Calculated properties

At the r2SCAN+rVV10 with HSE06 band edges level, trigonal La$_2$O$_3$(0001)/Bi$_2$In$_4$S$_9$(101) shows a VBO (film − the substrate) of -0.33 eV and a CBO (film − the substrate) of 2.64 eV. At the r2SCAN+rVV10 with HSE06 band edges level, hexagonal MoS$_2$(0001)/PbSe(111) shows a VBO (film − the substrate) of -1.01 eV. According to r2SCAN+rVV10 with HSE06 band edges, MgRh$_2$O$_4$(110)/tetragonal HfO$_2$(100) has a VBO (film − the substrate) of 1.80 eV and a CBO (film − the substrate) of -1.38 eV. According to HSE06 hybrid DFT, InGaP$_2$(100) [zincblende (110)]/InGaAs$_2$(100) [zincblende (110)] (remark: not checked against measurements) has a VBO (film − the substrate) of -0.53 eV and a CBO (film − the substrate) of 0.68 eV. According to r2SCAN+rVV10 with HSE06 band edges, Fd-3m Y2Ti2O7(110) on Pmc21 ScAlN2(110) [wurtzite (10-10)] has a VBO (film − the substrate) of -1.67 eV and a CBO (film − the substrate) of -1.37 eV. At the r2SCAN+rVV10 with HSE06 band edges level, monoclinic Al$_2$O$_3$(100)/AlSb(110) shows a VBO (film − the substrate) of -2.81 eV and a CBO (film − the substrate) of 2.27 eV. At the r2SCAN+rVV10 with HSE06 band edges level, Ca$_3$GeO(100)/AlF$_3$(10$\bar{1}$4) shows a VBO (film − the substrate) of 8.75 eV and a CBO (film − the substrate) of -1.39 eV. At the r2SCAN+rVV10 with HSE06 band edges level, Lu$_2$O$_3$(100)/LuNbO$_4$(010) shows a VBO (film − the substrate) of 0.50 eV and a CBO (film − the substrate) of 1.01 eV.